At the SevenNet-0 (machine-learned potential) level, HfAg3 (space group Pm-3m) shows a cell volume per atom of 18.6 A^3/atom.
According to LDA, TaNb₅C₆ (space group R32) (biaxial ε_∥ = -0.5%, (0001) plane) has a calculated energy gap of 0.00 eV.
At the r2SCAN level, Ni₂Cu₄SnSb₇ (space group Pm) shows a cell volume per atom of 20.3 A^3/atom.
At the WC level, Nb₂MnIn (space group P4/mmm) shows a DOS within ~0.2 eV of E_F of 0.759 states/eV per atom and a ⟨v_F⟩ of 3.412 10⁵ m/s.
At the r2SCAN+D3(BJ) level, H₂GaCl₅ (space group P1) shows a cell volume per atom of 22.8 A^3/atom.
According to r2SCAN+D3(BJ), C₄H₆Cl₁₀Si₄ (space group P1̄) has an electron effective mass m* of 0.86 mₑ.
According to HSE06, Ir₅Ni₃ (space group I4̄m2) has a DOS within ~0.2 eV of E_F of 0.984 states/eV per atom.
According to OFR2, TaPt₆Sn (space group P4/mmm) (biaxial ε_∥ = -1.5%, (001) plane) has a cell volume per atom of 15.7 A^3/atom.
At the PBEsol level, stannite Cu2HgSiTe4 (space group I-42m) (+1% uniaxial strain along [100]) (remark: doubtful: the gap is so narrow that the bands may be crossed or inverted) shows a calculated energy gap of 0.05 eV.
According to LDA, PtCo₃ (space group Pm3̄m) has a cell volume per atom of 11.4 A^3/atom.
At the SevenNet-0 (machine-learned potential) level, Sr₆CSCl₆ (space group P4/mmm) shows a G_VRH of 19.12 GPa, an aggregate Young's modulus Y (VRH) of 49.27 GPa, an elastic constant C11 of 86.04 GPa, an elastic constant C12 of 13.54 GPa, an elastic constant C13 of 15.42 GPa and an elastic constant C33 of 88.16 GPa.
At the PBEsol level, Cd₂HgS₂Te (space group I4̄m2) shows an enthalpy of formation of -0.36 eV atom⁻¹.